Formula & Symmetry & System & Theory & Remark & Result \\
\hline
zinc-blende SiGe & - & Mn$_\text{Si}$ center, an ordered alloy, charge 0, spin 3/2, about C3v symmetry, nucleus: Si with 4 Ge at 2.40 Å, 7.84 Å from the atom with the most spin, mean of 6 alike & HSE06 & may be spin-contaminated; sensitive to the k-mesh & integrated spin magnetization in the atom's Voronoi volume -0.013 electrons; spin-up minus spin-down p occupation in the atom's PAW sphere -0.006 electrons \\
diamond cubic Si & Fd-3m & In on Si's site next to interstitial Ni, charge 0, spin 1/2, about Cs symmetry, nucleus: Si with 4 Si at 2.36 Å, 5.89 Å from the atom with the most spin, mean of 2 alike & DD-PBE0 on HSE06 geometries & - & integrated spin magnetization in the atom's Voronoi volume 0.022 electrons \\
zinc-blende InP & F-43m & C on P's site next to Cd on In's site, charge -1, spin 1/2, about C3v symmetry, nucleus: P with 4 In at 2.55 to 2.61 Å, 3.93 Å from the atom with the most spin, mean of 3 alike & HSE06 & - & integrated spin magnetization in the atom's Voronoi volume 0.039 electrons; s-orbital spin population in the atom's PAW sphere 0.002 electrons; spin-up minus spin-down p occupation in the atom's PAW sphere 0.023 electrons \\
monoclinic zirconium oxide & - & F$_\text{i}$–Cl$_\text{O}$ complex, charge -1, spin 1/2, on the O site with 3 Zr at a mean 2.09 Å, about C1 symmetry, nucleus: Zr with 7 O at 2.05 to 2.28 Å, 5.63 Å from the atom with the most spin & r²SCAN on HSE06 geometries & - & integrated spin magnetization in the atom's Voronoi volume 0.004 electrons \\
aluminum nitride (AlN) & - & Ta$_\text{Al}$ center, charge -1, spin 3/2, about Cs symmetry, nucleus: Al with 4 N at 1.85 to 1.92 Å, 2.93 Å from the atom with the most spin, mean of 2 alike & HSE06 & sensitive to the k-mesh & integrated spin magnetization in the atom's Voronoi volume 0.036 electrons; s-orbital spin population in the atom's PAW sphere 0.002 electrons; spin-up minus spin-down p occupation in the atom's PAW sphere 0.002 electrons; N$_{d}$↑ − N$_{d}$↓ in the atom's PAW sphere 0.006 electrons \\
monoclinic hafnium dioxide & - & N$_\text{i}$–Si$_\text{Hf}$ complex, charge +2, spin 1/2, about C1 symmetry, nucleus: Si with 4 O at 1.64 to 1.85 Å and 1 N at 1.78 Å, part of the defect, 1.78 Å from the atom with the most spin & HSE06 & - & integrated spin magnetization in the atom's Voronoi volume 0.005 electrons; s-orbital spin population in the atom's PAW sphere -0.003 electrons; spin-up minus spin-down p occupation in the atom's PAW sphere -0.005 electrons; N$_{d}$↑ − N$_{d}$↓ in the atom's PAW sphere 0.004 electrons \\
rutile stannic oxide & - & Sc$_\text{Sn}$ center, charge 0, spin 1/2, about Cs symmetry, nucleus: Sn with 6 O at 2.04 to 2.07 Å, 4.71 Å from the atom with the most spin & DD-PBE0 on HSE06 geometries & - & integrated spin magnetization in the atom's Voronoi volume 0.000 electrons \\
gallium(III) phosphide (GaP) & - & Nb$_\text{Ga}$ center, charge +1, spin 1/2, about D2d symmetry, nucleus: P with 4 Ga at 2.35 to 2.36 Å, 5.96 Å from the atom with the most spin, mean of 8 alike & HSE06 & - & integrated spin magnetization in the atom's Voronoi volume 0.003 electrons; spin-up minus spin-down p occupation in the atom's PAW sphere 0.001 electrons \\
hexagonal lanthanum(III) oxide & P$\bar{3}$m1, no. 164 & Co$_\text{La}$ center, charge -2, spin 1, about C1 symmetry, nucleus: La with 7 O at 2.36 to 2.74 Å and 1 Co at 3.08 Å, 3.08 Å from the atom with the most spin & DD-PBE0 on HSE06 geometries & - & integrated spin magnetization in the atom's Voronoi volume -0.013 electrons \\
HfZrO4 & Pc & Y on Hf's site next to a vacancy of O, polar orthorhombic phase, Hf and Zr in alternate (001) planes, charge 0, spin 1/2, on the O site with 2 Hf and 1 Zr at a mean 2.11 Å, about C1 symmetry, nucleus: Y with 7 O at 2.21 to 3.02 Å, part of the defect, 3.8 Å from the atom with the most spin & r²SCAN on HSE06 geometries & - & integrated spin magnetization in the atom's Voronoi volume 0.190 electrons \\
gallium(III) arsenide (GaAs) & - & Ga$_\text{As}$–B$_\text{Ga}$ complex, charge -1, spin 1/2, about Cs symmetry, nucleus: Ga with 4 As at 2.46 to 2.47 Å, 6.21 Å from the atom with the most spin, mean of 2 alike & PBEsol on HSE06 geometries & - & integrated spin magnetization in the atom's Voronoi volume 0.023 electrons \\
tetragonal strontium titanium oxide & - & Co$_\text{Ti}$ center, charge -2, spin 3/2, about Ci symmetry, nucleus: Co with 6 O at 2.05 Å, part of the defect and with the most spin & PBEsol on HSE06 geometries & some of the distortion may be the host's own & integrated spin magnetization in the atom's Voronoi volume 2.586 electrons \\
magnesia (MgO) & - & Pd$_\text{Mg}$ center, charge 0, spin 1, about Oh symmetry, nucleus: Pd with 6 O at 2.20 Å, part of the defect and with the most spin & HSE06 & - & integrated spin magnetization in the atom's Voronoi volume 1.364 electrons; s-orbital spin population in the atom's PAW sphere -0.003 electrons; spin-up minus spin-down p occupation in the atom's PAW sphere -0.006 electrons; N$_{d}$↑ − N$_{d}$↓ in the atom's PAW sphere 1.373 electrons \\
diamond (carbon) & - & Pd$_\text{C}$ center, charge -2, spin 1, about C3v symmetry, nucleus: C with 4 C at 1.54 to 1.56 Å, 2.97 Å from the atom with the most spin, mean of 3 alike & r²SCAN on HSE06 geometries & - & integrated spin magnetization in the atom's Voronoi volume 0.017 electrons \\
germanium (Ge) & - & V$_\text{Ge}$–In$_\text{Ge}$ complex, at the measured lattice, charge 0, spin 1/2, about C2h symmetry, nucleus: Ge with 4 Ge at 2.44 to 2.45 Å, 4.13 Å from the atom with the most spin, mean of 4 alike & PBEsol on HSE06 geometries & probably depends on the cell's size; sensitive to the k-mesh & integrated spin magnetization in the atom's Voronoi volume 0.011 electrons \\
4H-SiC & P63mc & As on Si's site next to vanadium (V, which isn't a vacancy) on Si's site, 4H polytype, charge +1, spin 1/2, on the hexagonal site of Si and the quasi-cubic site of Si, about Cs symmetry, nucleus: Si with 4 C at 1.86 to 1.89 Å, 3.11 Å from the atom with the most spin, mean of 2 alike & HSE06 & - & integrated spin magnetization in the atom's Voronoi volume 0.008 electrons; s-orbital spin population in the atom's PAW sphere 0.003 electrons; spin-up minus spin-down p occupation in the atom's PAW sphere 0.005 electrons; N$_{d}$↑ − N$_{d}$↓ in the atom's PAW sphere -0.001 electrons \\